{"formula": "GeSi₃C₃Sn", "sg": "P3m1", "case": "neutral Hᵢ defect, simulation box of 48 atoms", "xc": "GFN1-xTB (tight binding)", "remark": "doubtful: the cells may differ in a second way, such as a distortion that only some of them made, so their differences needn't come from the stated change", "electronic density of states near the Fermi level (within about 0.4 eV) [states/eV per atom]": 0.120}
{"formula": "Fe₃CuSb₄Te₄", "sg": "Pm", "xc": "DFT-PBEsol", "remark": "not the ground state", "bulk elastic modulus [GPa]": 44}
{"formula": "ZrTi₃Co₄Ge₄", "sg": "Cm", "xc": "DFT-HSE06", "volume [A^3/atom]": 14.1}
{"formula": "Co₅Pt₃Ni₆", "sg": "P3m1", "case": "Al_Ni defect (site 5 of 6), Al doping level: 16.7%", "xc": "DFT-r2SCAN", "electronic density of states near the Fermi level (within about 0.4 eV) [states/eV per atom]": 0.937, "spin polarization ratio near the Fermi energy [%]": -65.49, "cell spin magnetic moment [μB]": 13.38, "largest atomic spin magnetic moment [μB]": 2.079}